{"formula": "AlCoIrTi", "sg": "No. 216", "xc": "optPBE-vdW", "E_f [eV atom⁻¹]": -0.8}
{"formula": "Hg5Se4Te", "sg": "No. 156", "case": "-0.5% [0001] uniaxial strain", "xc": "DFT-r2SCAN", "lattice parameter along the a axis [Å]": 4.441, "c [Å]": 36.10, "calculated density [g cm⁻³]": 7.788, "nearest-neighbor distance averaged over all atoms [Å]": 2.695, "min. Te–1NN distance [Å]": 2.794, "maximum distance from Te to its first-shell neighbors [Å]": 2.853}
{"formula": "PtBaN", "sg": "No. 131", "xc": "LAK", "E_f [eV atom⁻¹]": -0.8}
{"formula": "CsMoBr6", "sg": "R-3m", "xc": "DFT-HSE06", "net magnetization [μB per atom]": 0.1}
{"formula": "AlPtCoRu", "sg": "No. 216", "xc": "DFT-HSE06", "net magnetization [μB per atom]": 0.7}
{"formula": "hexagonal lanthanum oxysulfide", "case": "+3% isotropic strain within the (0001) plane", "xc": "MACE-MPA-0 (machine-learned potential)", "remark": "without LO-TO splitting", "ω_max(Γ) [cm-1]": 394}
{"formula": "Au2Rh2Sr4CN", "sg": "No. 139", "xc": "DFT-r2SCAN", "lattice parameter along the a axis [Å]": 7.644, "c [Å]": 7.660, "calculated density [g cm⁻³]": 7.244, "nearest-neighbor distance averaged over all atoms [Å]": 2.480}
{"formula": "InSiTe3", "case": "sheet, +3% biaxial strain in its plane", "xc": "DFT-PBEsol", "direction-averaged hole mass mh (harmonic mean) [m_e]": 0.355, "total energy per atom referenced to zero strain [meV per atom]": 15.48, "avg. in-plane σ2D (tension > 0) [N/m]": 1.825}
{"formula": "Ni9Co2Mn", "sg": "No. 123", "xc": "DFT-PBEsol", "C13 [GPa]": 176.2, "C33 [GPa]": 312.5, "C44 [GPa]": 148.8, "maximum site-projected spin moment [Bohr magnetons]": 3.185, "Poisson's ratio νH in the Hill approximation": 0.288, "longitudinal wave velocity of the polycrystalline aggregate [km s⁻¹]": 6.315}
{"formula": "LaGa2", "sg": "Fd-3m", "xc": "DFT-PBEsol", "mean density of states in a window of roughly ±0.2 eV centred on EF [states/eV per atom]": 0.591, "arithmetic mean of the Voigt and Reuss shear moduli [GPa]": 44.35, "Young's modulus E in the Hill approximation [GPa]": 110.8, "C11 [GPa]": 144.0, "C12 [GPa]": 38.51, "C44 [GPa]": 39.49}
{"formula": "TaF3Cl", "sg": "No. 221", "case": "at the lattice parameters of VF3Cl", "xc": "DFT (LDA)", "computed band-gap energy [eV]": 0.0}
{"formula": "Ruddlesden–Popper V2Sr3O7", "sg": "No. 139", "xc": "CHGNet 0.3.0 (machine-learned potential)", "cell volume per atom [Å^3/atom]": 13}
{"formula": "TiSi3C4", "sg": "No. 38", "xc": "MN15-L", "remark": "doubtful", "electron effective mass m* [m_e]": 0.42}
{"formula": "PdNiBaP4", "sg": "No. 119", "case": "[100] axis strained by -1.5%, remaining dimensions unchanged", "xc": "DFT-r2SCAN", "nearest-neighbor distance averaged over all atoms [Å]": 2.380, "min. Ba–1NN distance [Å]": 3.253, "maximum distance from Ba to its first-shell neighbors [Å]": 3.759}
{"formula": "Sn2In3Ni4Sb", "sg": "No. 156", "xc": "DFT-r2SCAN", "E_f [eV atom⁻¹]": -0.2}
{"formula": "TlVN2", "sg": "Fd-3m", "xc": "PET-MAD-S 1.6 (machine-learned potential)", "longitudinal wave velocity of the polycrystalline aggregate [km s⁻¹]": 4.641, "aggregate shear-wave velocity VS [km s⁻¹]": 1.983, "Debye temperature (elastic) [K]": 257.8}
{"formula": "lead sulfide", "sg": "No. 186", "lab value": "PbS (rocksalt, Fm-3m): smallest direct gap = 0.41 eV (300 K)", "xc": "r²SCAN+rVV10", "computed minimum direct band gap [eV]": 0.590}
{"formula": "PdMg2Sr", "sg": "No. 63", "xc": "LAK", "remark": "doubtful: it includes the strain energy of another functional's geometry", "E_f [eV atom⁻¹]": -0.4}
{"formula": "Al2CuIr", "sg": "No. 67", "xc": "DFT (LDA)", "mean density of states in a window of roughly ±0.2 eV centred on EF [states/eV per atom]": 0.084}
{"formula": "KLiCd3O4", "sg": "Cm", "case": "on the lattice of KLiZn3O4", "xc": "DFT-HSE06", "nearest-neighbor distance averaged over all atoms [Å]": 2.013}
{"formula": "Y2ScAlO6", "sg": "R-3", "xc": "DFT (LDA)", "electron effective mass m* [m_e]": 0.85}
{"formula": "AlInCo4Ti2", "sg": "No. 123", "xc": "DFT-PBEsol", "remark": "doubtful", "reflectance at 589 nm [%]": 58.72, "refractive index n (λ = 193 nm)": 1.607, "extinction coefficient at 193 nm": 1.974}
{"formula": "Pb2STe", "sg": "No. 70", "case": "I-4m2 configuration", "xc": "DFT-r2SCAN", "cell volume per atom [Å^3/atom]": 31}
{"formula": "Au2Ni3Ti", "sg": "No. 65", "xc": "DFT-HSE06", "mean density of states in a window of roughly ±0.2 eV centred on EF [states/eV per atom]": 0.343}
{"formula": "Pd2NdSrAs2", "sg": "No. 44", "xc": "DFT-PBEsol", "cell volume per atom [Å^3/atom]": 22}
{"formula": "molybdenum digermanide", "sg": "No. 180", "case": "(0001)-plane biaxial strain: +1.5%, cell clamped out of plane", "xc": "DFT-r2SCAN", "nearest-neighbor distance averaged over all atoms [Å]": 2.658, "min. Mo–1NN distance [Å]": 2.658, "maximum distance from Mo to its first-shell neighbors [Å]": 2.816}
{"formula": "AgCuBa2Sb2", "sg": "No. 187", "case": "+2% [11-20] uniaxial strain", "xc": "DFT-PBEsol", "cell volume per atom [Å^3/atom]": 30}
{"formula": "PbSb2O6-type strontium metaantimonate", "xc": "DFT-PBEsol", "E_f [eV atom⁻¹]": -2.0}
{"formula": "C18H14O2Se2", "sg": "P-1", "case": "at 4 GPa", "xc": "r²SCAN+D3(BJ)", "lattice parameter along the a axis [Å]": 3.551, "b-axis length [Å]": 9.593, "c [Å]": 10.05, "calculated density [g cm⁻³]": 2.190, "nearest-neighbor distance averaged over all atoms [Å]": 1.171, "min. Se–1NN distance [Å]": 1.857}
{"formula": "Cu5Ni4Ti", "sg": "No. 123", "xc": "PET-OMat-S (machine-learned potential)", "remark": "without LO-TO splitting", "ω_max(Γ) [cm-1]": 262}
{"formula": "C2Br4", "sg": "No. 14", "case": "2 GPa", "xc": "HSE06+D3", "computed band-gap energy [eV]": 4.4}
{"formula": "V2CO", "sg": "No. 194", "case": "applied [0001]–[1-100] shear of +1.2%", "xc": "HISS", "mean density of states in a window of roughly ±0.2 eV centred on EF [states/eV per atom]": 0.286, "total energy per atom referenced to zero strain [meV per atom]": 0.356, "shear component of the stress tensor [GPa]": 1.063}